transition-state theory on optB88-vdW//r2SCAN+rVV10 (no better than guessing on published processes) gives the initial uptake of tricarbonyl(trimethylenemethane)ruthenium after the inhibitor acetylacetone (enol) (100 Pa; a full layer wherever it stays) on pristine Ru(0001) compared to a-Ta₂O₅ with a surface OH density of 4.7 per nm² (precursor pressure at the surface 10 Pa) (remark: r2SCAN+rVV10 missed its lab check on sticking probabilities; first steps on ideal surfaces, not a film's selectivity; one patch of a glass that a learned potential made; the limits are for a further step that takes 1 s or no time; the slab has a lower form; this approach missed its lab check on selectivity; uptake on Ru(0001) is rough) a lower estimate of log10 of the relative uptake rate, Ru(0001) vs. Ta₂O₅, at T = 150 °C of 7.0 and an upper limit of log10(R_Ru(0001)/R_Ta₂O₅) for uptake at 150 °C of 8.6.
PBE0-D3(BJ)//ωB97X-D3(BJ) predicts that the gas-phase dissociative ionization e⁻ + RuS3 → RuS2 + S⁺ + 2 e⁻ (remark: not checked against measurements; a ground state's spin is unsure) has a reaction threshold energy from thermochemistry at 0 K of 14.23 eV.